Simulation summary

* K2SnSi3O9·H2O [P212121], (010) surface: DFT (r2SCAN) surface formation energy 0.82 J m-2
* C54 niobium disilicide: r2SCAN, with independent particles 365 nm k value of the film 2.53, refractive index n of the film at 365 nm 3.77
* rock-salt BaS [Fm-3m], temperature: 300: DFT (r2SCAN) maximum directional lattice thermal conductivity at 300 K from the Boltzmann transport equation with r2SCAN 7.58 W m⁻¹ K⁻¹, average lattice thermal conductivity κ<sub>L</sub> at 300 K without isotope scattering (Boltzmann transport equation, r2SCAN) 7.61 W m⁻¹ K⁻¹, Γ<sub>4ph</sub>/Γ<sub>total</sub> of heat-carrying phonons at 300 K (r2SCAN, BTE) 13.0 %, thermal-conductivity-weighted median phonon mean free path at 300 K from r2SCAN BTE calculations 176.6 nm, lattice contribution to the thermal conductivity along a at 300 K (Boltzmann transport, r2SCAN functional) 7.58 W m⁻¹ K⁻¹, b-axis lattice thermal conductivity at 300 K from the Boltzmann transport equation with r2SCAN 7.58 W m⁻¹ K⁻¹
* GaAl<sub>3</sub>N<sub>4</sub> [P6<sub>3</sub>mc], temperature: 300: Boltzmann equation in r2SCAN direction-averaged lattice contribution to the thermal conductivity at 300 K from Boltzmann transport theory at the r2SCAN level 128.97 W m⁻¹ K⁻¹, κ<sub>lat</sub> along the lowest-conductivity axis (T = 300 K, r²SCAN) 127 W m⁻¹ K⁻¹, κ<sub>ph</sub> anisotropy ratio (max/min, 300 K, r2SCAN-BTE) 1.04, mean relative phonon linewidth at 300 K (BTE, r2SCAN) 0.25 %, r2SCAN BTE coherent share of κ<sub>lat</sub> at 300 K 0.24 %
* Ti<sub>3</sub>NbMoC<sub>5</sub> [R3m]: DFT (r2SCAN) net magnetic moment μ 0.00 μB/atom
* KTlRe<sub>2</sub>O<sub>8</sub> [P1]: DFT (r2SCAN) ρ 5.76 g/cm^3, energy relative to the most stable decomposition products 20 meV per atom, atomization energy per atom 5.23 eV atom⁻¹
* K<sub>2</sub>GaAlSn<sub>4</sub> [P2<sub>1</sub>], (100)-oriented surface: DFT (r2SCAN) surface formation energy 0.46 J m-2
* F₆RuTl₄ [R3̄c, rhombohedral]: DFT (r2SCAN) shear modulus 6 GPa, modulus of elasticity in tension 16 GPa
* BaTe<sub>2</sub>O<sub>4</sub>F<sub>2</sub>·H<sub>2</sub>O [C2/c]: r2SCAN+rVV10 net magnetic moment μ 0.00 μB/atom
* Pd<sub>3</sub>Pt<sub>2</sub>GaI<sub>2</sub> [I-4m2]: Meep, on r2SCAN WGP extinction ratio at 193 nm 28.7 dB, TM transmittance of the wire-grid polarizer at 193 nm 28 %
* potassium metavanadate [Pma2], (010)-oriented surface: DFT (r2SCAN) surface formation energy 0.23 J m-2
* ZnAu2O4 [C2/m]: DFT (r2SCAN) E<sub>f</sub> -0.61 eV atom⁻¹
* Sc4P3S [Pm-3m]: DFT (r2SCAN) E<sub>f</sub> -1.85 eV atom⁻¹
* TaV<sub>2</sub>O<sub>6</sub>(PO<sub>4</sub>) [P4/n], temperature: 300, mass of: Ta, mass: 92.9: Boltzmann equation in r2SCAN+U, with Ta's mass set to 92.9 average lattice thermal conductivity at 300 K (BTE, r2SCAN+U) with the atomic mass of one element changed 4.49 W m⁻¹ K⁻¹, largest principal value of the r2SCAN+U BTE lattice thermal conductivity tensor at 300 K after mass substitution on one element 5.72 W m⁻¹ K⁻¹, lattice thermal conductivity along the least conductive direction at 300 K (BTE, r2SCAN+U, atomic mass of one element modified) 2.01 W m⁻¹ K⁻¹, max/min anisotropy of κ<sub>lat</sub> at 300 K from the r2SCAN+U phonon BTE with mass substitution on one element 2.84, isotopically pure κ<sub>lat</sub> at 300 K (orientational average, phonon BTE, r²SCAN+U, mass substitution on one element) 4.50 W m⁻¹ K⁻¹, mean phonon Γ/ω at 300 K (r2SCAN+U BTE, atomic mass of one species altered) 2.65 %
* K<sub>2</sub>WOF<sub>6</sub> [Cm], (010)-oriented surface: r2SCAN+U+rVV10 surface formation energy 0.31 J m-2
* PdRe<sub>2</sub>O<sub>8</sub> [C2/c]: G0W0@r2SCAN calculated minimum direct gap minus fundamental gap from G0W0, excluding exciton binding 0.00 eV